Computed values

Compound & System & Theory & Remark & -2/-3 CTL relative to the In₀.₅Ga₀.₅As VBM [eV] \\
\hline
vacant In site near the boundary between Al₂O₃ and In₀.₅Ga₀.₅As(110) & 7.0 Å into the In0.5Ga0.5As from interface 2, the lower (110) face of In0.5Ga0.5As against Al2O3, at a site bonded to 4 As & TASK & one site in one model; the same calculation in HSE06 missed its lab check & 0.51 \\